DFT results

HSE06+D3 predicts that KInS2 (potassium indium sulfide) in I4/mcm, tetragonal has an enthalpy of formation of -1.13 eV/atom.
HSE predicts that SrMgSn2O6 (strontium magnesium tin oxide) in R3, rhombohedral has an enthalpy of formation of -2.18 eV/atom.
r2SCAN+rVV10 gives NbV2Sn intermetallic in P4_2/mmc, tetragonal an enthalpy of formation of -0.13 eV/atom.
r2SCAN+rVV10 predicts that Tl3SeI in Cmcm, orthorhombic has an enthalpy of formation of -0.48 eV/atom.
r2SCAN+rVV10 predicts that TlInCl2 in Fm-3m has an enthalpy of formation of -1.08 eV/atom.
r²SCAN predicts that SrNi5P3 (strontium nickel phosphide) in Cmcm, orthorhombic has an enthalpy of formation of -0.76 eV/atom.
r2SCAN+rVV10 gives HfCl4 (hafnium chloride) in P2/c, monoclinic an enthalpy of formation of -2.17 eV/atom. In experiments on it, the formation enthalpy is -991 kJ/mol.
r2SCAN+D4 predicts that Li5Ti2N7 in R-3m, rhombohedral has an enthalpy of formation of -0.82 eV/atom.
r²SCAN predicts that CaTc4P2 (calcium technetium phosphide) in Cmmm, orthorhombic has an enthalpy of formation of -0.66 eV/atom.
r²SCAN predicts that B32 InLi has an enthalpy of formation of -0.36 eV/atom.
r²SCAN predicts that Heusler AlHfPd2 in Fm-3m, cubic has an enthalpy of formation of -0.84 eV/atom.
r²SCAN predicts that Zr2TiVSb2 in P-4m2 has an enthalpy of formation of -0.65 eV/atom.
GGA-PBEsol gives Heusler InPd2Sc an enthalpy of formation of -0.86 eV/atom.
r²SCAN predicts that InSiTe3 in R-3, rhombohedral has an enthalpy of formation of -0.31 eV/atom.
HSE gives winstanleyite (TiTe3O8) (spin-paired calculation) an enthalpy of formation of -1.52 eV/atom.
GGA-PBE gives Ti3MoC4 (titanium molybdenum carbide) in Pmmm, orthorhombic an enthalpy of formation of -0.65 eV/atom.